We ran DFT-r2SCAN on 2H-SiC(10-10) (5.3 Å film, hydrogen-capped) and found that its excess energy per unit surface area vs. the bulk and free H2 molecules is 0.007 J m⁻².
When C(1 1 1) (space group Fd-3m, cubic) (4.1 Å film, hydrogen-capped) is calculated with MACE-MPA-0+D3(BJ) (machine-learned potential), the excess energy per unit surface area vs. the bulk and free H2 molecules is -1.373 J m⁻².
When the (0001) surface of hexagonal-diamond Ge (space group P63/mmc) (16.8 Å film, hydrogen-capped) is calculated with DFT-PBEsol, the excess energy per unit surface area vs. the bulk and free H2 molecules is 0.304 J m⁻².
We ran DFT-PBEsol on ordered Si0.5Ge0.5(11-20) (space group P-3m1, trigonal) (9.9 Å film, hydrogen-capped) (remark: doubtful: it includes the strain energy of another functional's geometry) and found that its excess energy per unit surface area vs. the bulk and free H2 molecules is 0.251 J m⁻².
We ran DFT-PBEsol on Si(0 0 1) (16.3 Å film, hydrogen-capped) and found that its excess energy per unit surface area vs. the bulk and free H2 molecules is 0.497 J m⁻².
When zinc-blende Sn0.5Ge0.5(1 1 0) (8.8 Å film, hydrogen-capped) is calculated with DFT-PBE, the excess energy per unit surface area vs. the bulk and free H2 molecules is 0.421 J m⁻².